{"compound": "prereaction complex for the insertion AlH(CH3)2(g) + SiH2(g) → AlH(SiH2CH3)(CH3)(g)", "system": "singlet", "method": "ωB97M-V//ωB97X-D3(BJ)", "remark": "not checked against measurements", "relative enthalpy ΔH at 298 K (isolated reactants taken as zero) [kJ/mol]": -179.2}
{"compound": "product complex for the gas-phase abstraction reaction AlH(CH3)2 + O → Al(CH3)2 + OH", "system": "triplet", "method": "PBE0-D3(BJ)//ωB97X-D3(BJ)", "remark": "not checked against measurements", "relative enthalpy ΔH at 298 K (isolated reactants taken as zero) [kJ/mol]": -291.9}
{"compound": "intermediate of the gas-phase ligand exchange Mo(CH2CHCH2)Cp(CO)2 + BH3 → MoHCp(CO)2 + BH2CH2CHCH2", "system": "singlet, with both the old and the new bonds", "method": "PW6B95-D3(BJ)//ωB97X-D3(BJ)", "remark": "not checked against measurements", "relative enthalpy ΔH at 298 K (isolated reactants taken as zero) [kJ/mol]": -61.1}
{"compound": "product complex for the gas-phase abstraction reaction ReCl5 + H → ReCl4 + HCl", "system": "quartet", "method": "ωB97M-V//ωB97X-D3(BJ)", "remark": "not checked against measurements; strong spin-orbit coupling is left out", "relative enthalpy ΔH at 298 K (isolated reactants taken as zero) [kJ/mol]": -218.3}